DFT results

According to DFT-r2SCAN, La3Pd20Si6 in Fm-3m has a 400–700 nm absorption cross section per volume of a sphere in water in the small-particle limit of 17 μm²/μm³ and a 700–1350 nm absorption cross section per volume of a sphere in water in the small-particle limit of 5.7 μm²/μm³.
At the DFT-r2SCAN level, Ti5MoC6 in C2/m shows a color coordinate L* of 73, a CIELAB a* of 0.00, a color parameter b* of -4 and a CIELAB chroma C* of 4.
According to DFT-r2SCAN, ZrCu2As2 in P-3m1 has a B0 of 119 GPa.
According to DFT-r2SCAN, Rb2Mo2O7 (rubidium dimolybdate) in Ama2 has a Rb 4p electron count per atom (filled states) of 6.0, an occupied Rb 4p band center relative to the valence band maximum of -8.08 eV, a Mo 4d electron count per atom (filled states) of 3.4, an occupied Mo 4d band center relative to the valence band maximum of -3.29 eV, an O 2p electron count per atom (filled states) of 4.8 and an occupied O 2p band center relative to the valence band maximum of -1.62 eV.
According to DFT-r2SCAN, ScTiSe3 in C2/m has a partial DOS of Sc 3d states at EF per eV and Sc atom of 0.097, a partial DOS of Ti 3d states at EF per eV and Ti atom of 0.61 and a partial DOS of Se 4p states at EF per eV and Se atom of 0.035.
According to r2SCAN+U, monoclinic Na2Co2TeO6 has an electron effective mass along b of 0.45 m_e, an electron mass 2° off the a-axis of 0.48 m_e and a me* at 2° from the ab-plane normal of 0.73 m_e.
According to DFT-r2SCAN, WCrB2 in I41md has an average atomic basin volume of tungsten from Bader analysis of 12.9 Å^3, an average atomic basin volume of chromium from Bader analysis of 8.8 Å^3 and an average atomic basin volume of boron from Bader analysis of 8.0 Å^3.
At the DFT-r2SCAN level, La2Pt3ZnGa4 in P-4m2 shows a partial DOS of La 5d states at EF per eV and La atom of 0.90, a partial DOS of La 4f states at EF per eV and La atom of 0.092, a partial DOS of Pt 5d states at EF per eV and Pt atom of 0.30, a partial DOS of Zn 3d states at EF per eV and Zn atom of 0.016, a partial DOS of Ga 4s states at EF per eV and Ga atom of 0.040 and a partial DOS of Ga 4p states at EF per eV and Ga atom of 0.60.
According to DFT-r2SCAN, EuMg2Cu9 in P6_3/mmc has a maximum ρλ over the transport axes of 23.8 ×10⁻¹⁶ Ω m².
According to DFT-r2SCAN, CuCrTiS4 in Pnma has a convex hull distance ΔE_hull of 59 meV per atom, an E_coh per atom of 4.50 eV atom⁻¹ and a ρ_calc of 4.00 g/cm³. Experiment gives CuCrTiS4 (spinel, Fd-3m) a density of 3.93 g/cm³ (X-ray density).
According to r2SCAN+U, Ce(CO3)F in P-62c has a Ce 5d electron count per atom (filled states) of 1.0, an occupied Ce 5d band center relative to the valence band maximum of -6.05 eV, a Ce 4f electron count per atom (filled states) of 1.2, an occupied Ce 4f band center relative to the valence band maximum of -0.23 eV, a C 2p electron count per atom (filled states) of 1.3 and an occupied C 2p band center relative to the valence band maximum of -7.95 eV.
At the DFT-r2SCAN level, LiSr2BiS4 in Imma shows a hole effective mass along [100] of 0.64 m_e, an effective mass of holes in the c direction of 2.1 m_e and a b-axis hole effective mass of 3.1 m_e.